DFT results

Q: What does PBEsol + Landauer transport give for CsCl-structure RuAl(110) / 11-plane Ta-terminated rock-salt TaN(111) / CsCl-structure RuAl(110) (written from the bottom layer up, lattice-matched with 8:12:8 surface cells, strains up to 3%, close-packed rows misoriented by 7° at the lower interface and 7° at the upper) (remark: the same calculation in r2SCAN missed its lab check on sharp joins of pure metals; an idealized interface; a layer is distorted or partly rebuilt)?
A: The AR is 4.19 fΩ m², the average reflection probability R is 85.1 % and the ballistic Landauer conductance per unit area is 0.2031 ×10¹⁵ S/m².

Q: What does LDA give for polar orthorhombic Hf$_{0.5}$Zr$_{0.5}$O$_{2}$ with Te substituting for 3.12% of the cations (0 GPa, Zr$_{16}$Hf$_{15}$TeO$_{64}$ quasirandom supercell, single configuration, single domain, 1-axis on the long axis, 3-axis on the polarization vector as defined from cubic fluorite) (remark: not checked against measurements)?
A: The elastic stiffness coefficient c44 (Voigt notation) is 91 GPa, the elastic stiffness coefficient c55 (Voigt notation) is 97 GPa and the elastic stiffness coefficient c66 (Voigt notation) is 133 GPa.

Task: estimate the r²SCAN-D4//ωB97X-D3(BJ) result for the gas-phase dissociative electron attachment e⁻ + CoCl2(NMe3) → CoCl(NMe3) + Cl⁻ (remark: not checked against measurements).
Answer: thermochemical threshold at 0 K 0.21 eV

Q: What does LAK on r²SCAN geometries give for Ge (Fd-3m) with Bi on 0.463% of the Ge sites (2.0×10²⁰ cm⁻³) (periodic array of neutral dopants, at the undoped r2SCAN lattice, no spin-orbit coupling, conduction band edge taken at L) (remark: the same calculation in HSE06 missed its lab check)?
A: The theoretical change in E$_{g}$ on adding as many electrons to the undoped host in jellium is -0.003 eV.

Task: estimate the r²SCAN with spin–orbit coupling + Boltzmann transport with a constant relaxation time result for 1T-TiSe$_{2}$ (r2SCAN-relaxed structure) (remark: the same calculation in r2SCAN missed its lab check on Hall coefficients for a constant mean free path; without dispersion, so weakly bound layers or chains may lie too far apart; it has a gap, or nearly one, in some functional, so may be no metal; the lattice has imaginary phonons at 295 K in one or more functionals; the mean Hall coefficient's sign depends on the scattering that is assumed; so anisotropic that a polycrystal's value can lie far from the mean).
Answer: low-field Hall coefficient R$_{0}$ for H ∥ a at T = 295 K -32.5 ×10⁻¹⁰ m³/C, low-field ordinary R$_{H}$ (295 K, H ∥ c) 108 ×10⁻¹⁰ m³/C and ordinary R$_{H}$ at 295 K (low-field limit, directional average, negative if electron-like) 14.5 ×10⁻¹⁰ m³/C

Task: estimate the PBEsol result for interstitial molybdenum diffusion in Si (path: the lowest for long-range travel, charge 0) (remark: a change of spin could lower the barrier; the same calculation in r2SCAN missed its lab check).
Answer: pressure derivative of the migration barrier, dE_m/dP 14.9 Å3, rate of change of the diffusion barrier with equibiaxial tensile strain in the (001) plane, lowest value over orientations -114 meV/%, strain derivative of the migration barrier for biaxial strain in the (001) plane (tensile positive), maximum over orientations -88 meV/%, smallest signed change in migration barrier per unit tensile strain over all orientations, uniaxial stress along [110] -64 meV/% and max. dE_m/dε over orientations (uniaxial stress ∥ [110], tensile ε > 0) -17 meV/%

Task: estimate the PBEsol result for randomly placed interstitial H atoms in Co (space group P63/mmc) (6.2 per 100 lattice sites, begun with parallel moments).
Answer: average magnitude of the atomic magnetic moments 1.45 Bohr magnetons and maximum absolute atomic magnetic moment 1.64 Bohr magnetons

Q: What does transition-state theory on optB88-vdW//r²SCAN+rVV10 give for the reaction RuCp2 → C10H9Ru* + H* (by C-H scission; RuCp2 = bis(cyclopentadienyl)ruthenium) at a full inhibitor layer of 3-hexyne (bound by hexyne → C6H9* + ½ H2; 2.7 per nm²) on clean copper (111) surface (1.48 nm² periodic slab, gas held at 10 Pa) (remark: not checked against measurements; an unconfirmed saddle; assumes that the H is carried off; the inhibitors move aside, over an unknown barrier; with estimated vibrations)?
A: The log10(net TOF / s⁻¹) at 150 °C, without competing reactions is -15.9, the log10(net TOF / s⁻¹) at 250 °C, without competing reactions is -12.9 and the log10(net TOF / s⁻¹) at 350 °C, without competing reactions is -10.7.

Task: estimate the one-shot HSE06 on r²SCAN+rVV10 orbitals and geometries result for a freestanding Hf$_{0.5}$Zr$_{0.5}$O$_{2}$ membrane with (101) faces and 6 cation layers, derived from the tetragonal P42/nmc polymorph (indexed on a 3.6 × 3.6 × 5.2 Å cell, Hf and Zr in alternate planes, bare, doped with 2 N for O and 1 O vacancy per 45 Å² cell, dopants in the outermost cation layer) (remark: not checked against measurements; the doped film is only metastable).
Answer: ΔE$_{sol}$ (reactant NH$_{3}$, product H$_{2}$O) 2.350 eV per N

Task: estimate the HSE06 at r²SCAN's lattice result for a carbon dopant on an oxygen site in β-Ga$_{2}$O$_{3}$ (0 charge state, 3-fold coordinated O site, Cs symmetry).
Answer: d(C–O) at the defect 1.577 Å

Task: estimate the ωB97M-V/SMD//B3LYP-D4 result for the Ge(GeH$_{3}$)$_{2}$F-GeH$_{3}$ + H$_{2}$O$_{2}$ reaction in water (Ge–Ge bond oxidation, Ge cluster model) (3 additional explicit water molecules, 1 M etchant, stepwise oxidation) (remark: this method missed its lab check; ωB97M-V's barriers for Ge and SiGe are far above those from measured etch rates).
Answer: maximum Gibbs energy rise from the reactants or any minimum to a later transition state at 25 °C 133.7 kJ mol⁻¹, log₁₀(k$_{TST}$/s⁻¹) per bond (25 °C, [etchant] = 1 M) -10.6 and common logarithm of the per-bond second-order rate constant k$_{2}$ in L mol⁻¹ s⁻¹ (Eyring theory, 25 °C, infinite dilution) -10.6

Task: estimate the ωB97X-D3(BJ) result for gaseous NiOBr⁻ (triplet, anion of: bromooxonickel).
Answer: harmonic wavenumber of normal mode 1 of 4 in order of increasing frequency 123 cm^-1, harmonic wavenumber of normal mode 2 of 4 in order of increasing frequency 125 cm^-1, harmonic wavenumber of normal mode 3 of 4 in order of increasing frequency 248 cm^-1 and harmonic wavenumber of normal mode 4 of 4 in order of increasing frequency 888 cm^-1

Q: What does transition-state theory on optB88-vdW//r²SCAN+rVV10 give for GaCl3 adsorbed on a full inhibitor layer of (dimethylamino)trimethylsilane (bound by SiMe3(NMe2) → SiC5H14N* + ½ H2; 2.0 per nm²) on bare Mo(110) (1.54 nm² cell, gas at 10 Pa) (remark: not checked against measurements; with estimated vibrations)?
A: The log10 of the fractional coverage of physisorbed or chemisorbed intact molecules in equilibrium with the gas at 250 °C, not counting reactions is 0.0.

Task: estimate the r2SCAN result for an O atom (bonded to 2 Ga and 2 Zn; to 1 In, 1 Ga and 1 Zn without the defect; 2.33 Å from the defect) at interstitial H (charge -1; as a hydroxyl; nearest metals Ga at 2.4 Å, In at 2.6 Å, Ga at 2.7 Å, Ga at 2.9 Å and Zn at 3.1 Å) in amorphous InGaZnO4 (cooled at 3 K/ps) (remark: such values missed their lab check; a learned potential made the glass; metals trap two of the electrons, and in HSE06 such forms are almost never as stable as charge +1; the sign means little, as η is near 1).
Answer: ¹⁷O quadrupole coupling constant (C_Q) -1.94 MHz and quadrupolar asymmetry parameter η$_{Q}$ 0.99

Task: estimate the B3LYP-D4/C-PCM with no outer waters result for the monoanion [Au(C$_{3}$H$_{3}$O$_{4}$)(OH)]⁻ in water solution (linear, singlet, ligand bound by 1 carboxyl O, protonated at carboxyl O; ligand, in any protonation state: malonate).
Answer: O–H bond length for the most positively charged H 1.018 Å, zero point energy E$_{ZP}$ 204.2 kJ mol⁻¹ and coordination number of Au 2

Q: What does r²SCAN-D4//ωB97X-D3(BJ) give for gaseous Mo(MeCp)(NO) (name: (methylcyclopentadienyl)(nitrosyl)molybdenum) (remark: not checked against measurements)?
A: The negative-ion vertical detachment energy is 1.57 eV.

Q: What does rev-vdW-DF2 give for the band of the skeletal bend at CH bonded to two C (mixed with the skeletal bend at C bonded to two C and N; the 3rd highest in wavenumber of 3 such; one mode per cell) at the reacting site after the step OH* + aniline → NHPh* + H2O on hydroxylated monoclinic HfO$_{2}$($\bar{1}$11) with terminal and bridging OH densities of 2.3 and 2.3 nm⁻² respectively (simulation cell of 1.3 nm²) (remark: not checked against measurements; the product may have lower forms)?
A: The IR intensity per cell from the dynamic dipole normal to the surface is 0.5 km/mol.

Q: What does PBEsol ΔSCF on HSE06 geometries give for a Si atom (bonded to 3 O at 1.61 to 1.64 Å and 1 Si at 2.40 Å; 1.2 Å from the defect's centre; 3.3 Å into the amorphous SiO2 from the interface) at an O vacancy (charge 0; 2.7 Å into the amorphous SiO2 from the interface) in a stack of structural model 3 of SiO$_{2}$ on (001)-oriented Si (remark: atoms' shifts narrowly missed their lab check; one small model of the interface; the frozen core made Si's shifts 12% too large in test molecules)?
A: The Si 2p chemical shift relative to the same atom in the absence of the defect is -0.69 eV, the initial-state contribution to the Si 2p core-level shift relative to the same atom without the defect is -0.13 eV and the ΔE$_{B}$^final(Si 2p), screening term only, vs. the same atom without the defect is -0.56 eV.

Q: What does B2GP-PLYP-D3(BJ)//ωB97X-D3(BJ) give for the gas-phase ion-pair formation e⁻ + ZnMe(SiCl3) → ZnMe⁺ + SiCl3⁻ + e⁻ (remark: not checked against measurements)?
A: The thermochemical threshold at 0 K is 7.46 eV.

Q: What does LDA give for zincblende AlN with 8.33% Lu cation substitution (σ = 0, single SQS configuration, Al$_{44}$Lu$_{4}$N$_{48}$) (remark: not checked against measurements)?
A: The energy difference from the wurtzite phase, E − E$_{wurtzite}$ is 55.5 meV per formula unit.

Task: estimate the G0W0@r²SCAN on r²SCAN+rVV10 geometries result for wurtzite ZnO ((0001) film at -1% biaxial strain) (remark: the same calculation in HSE06 missed its lab check; an electronic state is unsure).
Answer: theoretical bandgap 3.09 eV

Q: What does PBE0-D3(BJ)//ωB97X-D3(BJ) give for the OH⁻ + WCl$_{2}$ fragmentation channel in DEA to gaseous WCl$_{2}$(OH) (remark: not checked against measurements; a ground state's spin is unsure)?
A: The thermochemical threshold at 0 K is 3.18 eV.

Q: What does LAK on r²SCAN geometries give for an O atom (neighbours Zn at 1.89 Å (which has 3 O), Zn at 1.98 Å (4 O), In at 2.11 Å (6 O); 3.25 Å from the defect) at an O vacancy (charge +1; the missing O was bonded to 1 In and 3 Zn; nearest metals In at 1.7 Å, Zn at 2.2 Å, Zn at 2.4 Å, Zn at 2.9 Å and Zn at 3.3 Å) in amorphous In-Zn oxide (In:Zn = 1:1) (remark: a learned potential made the glass; it may ionize in a larger cell; this form is never the stable one in HSE06)?
A: The s-orbital spin population in the atom's PAW sphere is 0.005 electrons and the atomic p spin population (PAW sphere) is 0.054 electrons.

Q: What does r²SCAN+rVV10 give for a surface Ru atom (bonded to 6 Al and 4 Ru, and to N of the adsorbate; 0.1 Å above the adsorbate-free surface's top heavy atom; one of 2 alike) beside intact adsorbed benzotriazole on bare RuAl(110) surface (surface concentration Γ = 1.00 nm⁻²)?
A: The length of the shortest ruthenium–aluminum bond is 2.55 Å, the d$_{max}$(Ru–Al) is 2.69 Å, the smallest bond length d(Ru–Ru) is 2.93 Å, the longest Ru–Ru bond is 3.07 Å and the length of the Ru-N bond to the adsorbed species is 2.13 Å.